DFT results

- Fe2PtPdSiGe [P4mm], 1 + 1 superlattice: PET-OMat-S (machine-learned potential) energy of formation -0.3 eV per atom
- AlZr2 [Cmcm, No. 63]: DFT (r2SCAN) density of states within about 0.4 eV of the Fermi level 0.848 states/eV per atom
- MgCd2Se2Te [Imm2, No. 44]: PET-MAD-S 1.6 (machine-learned potential) volume 30 Å³ per atom
- SnGaHf4 [P4/mcc, No. 124], superlattice with 1/1 periodicity: DFT (r2SCAN) (remark: doubtful: the k-mesh, or the interpolation on it, may be too coarse) refractive index at 193 nm 2.348
- Al2SbAs [P-6m2, No. 187], superlattice with 1/1 periodicity: DFT (r2SCAN) energy of formation -0.1 eV per atom
- Ta2SiGe3 [Amm2, No. 38]: DFT (r2SCAN) lattice constant a 4.743 Å, lattice constant b 4.741 Å, lattice constant c 8.377 Å, density 10.72 g/cm³, mean distance to the nearest neighbour 2.734 Å, mean distance from Ta to its 10 nearest neighbours 2.756 Å
- LuScSe4 [P4mm], 1 + 1 superlattice: DFT (LDA) (remark: doubtful: it includes the strain energy of another functional's geometry) energy of formation -1.4 eV per atom
- SiGeS4 [I-4, No. 82], superlattice with 1/1 periodicity: DFT (r2SCAN) mean electron mass 0.94 electron masses
- Cd2ScLaCs2S6 [Amm2, No. 38], superlattice with 2/2 periodicity: PET-OMat-S (machine-learned potential) shear modulus (Hill average) 13.65 GPa, Young's modulus (Hill average) 34.40 GPa, Poisson's ratio (Hill average) 0.260, longitudinal speed of sound in a polycrystal 3.236 km/s, transverse speed of sound in a polycrystal 1.843 km/s, elastic Debye temperature 196.6 K
- TiZrCo4Si4 [P4/mmm, No. 123], superlattice with 1/1 periodicity: BEEF-vdW density of states within about 0.4 eV of the Fermi level 0.633 states/eV per atom
- scheelite-type barium molybdate(VI): HSE12s theoretical band gap 5.7 eV [observed: optical gap = 4.5 eV (scheelite, powder, ball-milled 5 h at 500 rpm, crystallite size 24 nm, UV-Vis absorption)]
- PtFr2H2 [I4/mmm, No. 139]: DFT (LDA) theoretical band gap 1.1 eV